DFT (LDA) predicts that trigonal PbBrI in P3m1 has a lowest zone-center optical phonon frequency (negative if imaginary) of 67.60 1/cm.

DFT-PBEsol gives orthorhombic ordered Zr₀.₅Ti₀.₅Si in Pmn2₁ ((001) in-plane biaxial strain of +1%) a longest Si bond length in the first coordination shell of 2.929 Å and an ε⊥ (normal to the (001) plane) of -0.506 %.

DFT-PBEsol gives GaBAs2 in P-4m2 a calculated band gap of 0.32 eV.

PET-OMat-S (machine-learned potential) predicts that tetragonal ordered MgSe₀.₈Te₀.₂ in I-4m2 has a volume per atom of 28.4 Å³/atom.

DFT-PBE predicts that rhombohedral K₄BePAs in R3m (remark: doubtful) has an orientationally averaged effective hole mass (harmonic average) of 2.631 m_e.

SCAN predicts that trigonal ordered Si₀.₅Ge₀.₅ in P3m1 (+3.6% uniaxial strain parallel to [11-20]) has an E_strain of 13.05 meV/atom and a uniaxial stress (tension positive) of 5.384 GPa.

DFT-PBE gives trigonal ordered Mg₀.₅Cd₀.₅Te in P3m1 (+1.5% shear deformation between [1-100] and [0001]) an average nearest-neighbor distance of 2.832 Å, a minimum distance from Mg to its nearest neighbors of 2.821 Å and a longest Mg bond length in the first coordination shell of 2.827 Å.

DFT-PBE gives tetragonal Pb₂F₂ClBr in P4mm (-1.5% uniaxial strain parallel to [100]) a c of 7.881 Å, a D_calc of 7.005 g/cm³, an average nearest-neighbor distance of 2.752 Å, a minimum distance from Pb to its nearest neighbors of 2.528 Å, a longest Pb bond length in the first coordination shell of 2.606 Å and a strain averaged over the two transverse directions of 0.736 %.